First-principles data

Compound, Space group, Functional, Remark, Result
ZrMoAl, Imma, r2SCAN meta-GGA, -, modulus of rigidity 73.4 GPa; Young's modulus (Y) 190 GPa; Poisson coefficient 0.29; volumetric mass density 6.63 g cm⁻³; bulk modulus 154 GPa; Ranganathan–Ostoja-Starzewski anisotropy index 0.19
B1 Hf1 Nb1 Sn1, P-3m1, r2SCAN meta-GGA, -, real permittivity ε′ at 633 nm 5.8; imaginary part of the relative permittivity at 633 nm 19
Ge1 Lu2 O5, C2/c, r2SCAN shifted to the HSE06 gap, -, RI at 589 nm (along b) 1.85; refractive index at 589 nm nearly normal to the ab plane 1.87; principal refractive index at 589 nm (6° from a) 1.88
F12 Na1 Sc3 Tl2, R-3m, r2SCAN + spin-orbit coupling, -, hole-band spin splitting 0.00 meV; α (VB spin splitting) 0.00 eV Å; conduction-band spin splitting 0.00 meV; conduction-band spin-splitting constant α 0.00 eV Å
Mn3 Se4 Te2, P3m1, r2SCAN+rVV10, -, net spin moment 1.03 Bohr magnetons per atom
YPdGe, Imm2, r2SCAN meta-GGA, -, bulk modulus K 108 GPa
C4H6CuN6Na2O4, P2/c, r2SCAN+rVV10, -, electron DOS effective mass 23 m_e; effective density of states for electrons at room temperature 2.8e+21 cm^-3; CB1–CB2 separation within the CBM spin channel 2.93 eV; effective hole mass for density of states calculations 22 m_e; N_v at room temperature 2.6e+21 cm^-3; separation of the two highest valence bands in the VBM spin channel 0.28 eV
Ba3 O6 Pr1 Rh1, R-3c, HSE06 hybrid DFT, 4f levels left out, calculated electronic band gap 3.55 eV
Co1 Cu2 O6 Te1, C2/c, r2SCAN+U, -, Cu magnetic moment -0.62 μ_B; Co magnetic moment 2.48 μ_B
Eu2 Na1 O3, Immm, r2SCAN meta-GGA, -, E_form -2.83 eV/atom
C8H4N2, Pmn2_1, r2SCAN+rVV10, -, shortest C–H bond length 1.08 Å; shortest C–N bond length 1.16 Å; nearest-neighbour C–C distance 1.39 Å
Cd1 In1 Sb1 Se1, R3m, r2SCAN+rVV10, -, electron DOS effective mass 0.040 m_e; effective density of states for electrons at room temperature 2e+17 cm^-3; ΔE to next CB 1.25 eV; hole eff. mass 0.36 m_e; effective hole mass for density of states calculations 0.89 m_e; N_v at room temperature 2.1e+19 cm^-3